crystal	case	functional	remark	result
the reaction SiH2Cl2* → SiH2Cl* + Cl* on Si-terminated PtSi(011) (axes b < a < c)	-	rev-vdW-DF2	this method missed its lab check	activation barrier from the adsorbed reactant 0.43 eV; energy of the transition state relative to the gas-phase reactant 0.07 eV
decomposition of surface-bound RuO(CH2CHCHCH2) to surface-bound Ru(CH2CHCHCH2) and oxygen adatom on Ru(10-11)	-	r2SCAN+rVV10//rev-vdW-DF2	the same calculation in rev-vdW-DF2 missed its lab check	activation barrier from the adsorbed reactant 0.36 eV
dissociation of adsorbed SiFCH3 into SiCH3* and F* on Si-terminated C54 TiSi2(111)	-	optB88-vdW//rev-vdW-DF2	the same calculation in rev-vdW-DF2 missed its lab check	activation barrier from the adsorbed reactant 0.78 eV
the reaction Al(C2H5)3* → Al(C2H5)2* + C2H5* on Al-terminated RuAl(100) precovered with 4.7 C2H5 per nm²	1.07 nm² cell	r2SCAN+rVV10//rev-vdW-DF2	the same calculation in rev-vdW-DF2 missed its lab check on clean surfaces' barriers; the barrier may be too high, as the path starts above the reactants' lowest state; the layer rearranges into a higher form than its reference, and a lower one may exist	activation barrier from the adsorbed reactant 1.61 eV; energy of the transition state relative to the gas-phase reactant 0.87 eV
the reaction NC(O)O* → NCO* + O* on Cu(111)	-	optB88-vdW//rev-vdW-DF2	the same calculation in rev-vdW-DF2 missed its lab check	activation barrier from the adsorbed reactant 0.25 eV
decomposition of surface-bound CH3NH to surface-bound CH2NH and hydrogen adatom on Mo(110)	-	rev-vdW-DF2	this method missed its lab check	activation barrier from the adsorbed reactant 0.64 eV
Al(N(CH3)2)2(Cp)* → Al(N(CH3)2)(Cp)* + N(CH3)2* on the Al/Sc-terminated Al3Sc(111) surface	-	RPBE//rev-vdW-DF2	-	activation barrier from the adsorbed reactant 0.60 eV; energy of the transition state relative to the gas-phase reactant 0.45 eV
dissociation of adsorbed cyclo[CH2CH2CH2CH2CH2CH] into cyclo[CH2CH2CH2CH2CHCH]* and H* on Ir(111)	-	rev-vdW-DF2	this method missed its lab check	activation barrier from the adsorbed reactant 0.58 eV
decomposition of surface-bound Al(CH3)3Cl to surface-bound Al(CH3)3 and chlorine adatom on W(110)	-	optB88-vdW//rev-vdW-DF2	the same calculation in rev-vdW-DF2 missed its lab check; a bond is so stretched that an adsorbate may be little more than its pieces; the barrier may be far too high, as the path may not begin at the reactant's lowest pose; further bonds break past the saddle	activation barrier from the adsorbed reactant 1.25 eV
the reaction SiI3OCH(CH2N(CH3)2)(CH3)* → SiI2OCH(CH2N(CH3)2)(CH3)* + I* on Si-terminated NiSi2(111)	-	rev-vdW-DF2	this method missed its lab check	activation barrier from the adsorbed reactant 0.23 eV; energy of the transition state relative to the gas-phase reactant -1.14 eV
splitting of chemisorbed AlFI into adsorbed AlF and an iodine adatom on Al-terminated Al3Ta(110)	-	rev-vdW-DF2	this method missed its lab check; the saddle has no imaginary mode on a rigid slab	activation barrier from the adsorbed reactant 0.60 eV
the reaction CH3Cl* → CH3* + Cl* on Ru/Si-terminated CsCl-type RuSi(110)	-	r2SCAN+rVV10//rev-vdW-DF2	the same calculation in rev-vdW-DF2 missed its lab check	activation barrier from the adsorbed reactant 1.21 eV; energy of the transition state relative to the gas-phase reactant 0.63 eV
CHNH* dissociation to HCN* + H* on the CoAl(110) surface exposing both Al and Co	-	r2SCAN+rVV10//rev-vdW-DF2	the same calculation in rev-vdW-DF2 missed its lab check; the energy of spin polarization is rev-vdW-DF2's; the slab's lower magnetic state isn't used	activation barrier from the adsorbed reactant 1.32 eV
reaction Ta(NH2)(Cp)* → Ta(Cp)* + NH2* on N-terminated ε-TaN(10-11)	-	rev-vdW-DF2	this method missed its lab check	activation barrier from the adsorbed reactant 0.56 eV
reaction Ni(CH2CHCH2)(Cp)* → Ni(Cp)* + CH2CHCH2* on Al/Ni-terminated NiAl(110)	-	RPBE//rev-vdW-DF2	DFT didn't follow the whole path; the reactant is unbound in this method, so this means little	activation barrier from the adsorbed reactant 1.82 eV
the reaction Al(N(CH3)2)2(Me-amd)* → Al(N(CH3)2)2* + Me-amd* on Al-terminated θ-CuAl2(001)	Me-amd: N,N'-dimethylacetamidinate	optB88-vdW//rev-vdW-DF2	the same calculation in rev-vdW-DF2 missed its lab check	activation barrier from the adsorbed reactant 0.69 eV; energy of the transition state relative to the gas-phase reactant -1.99 eV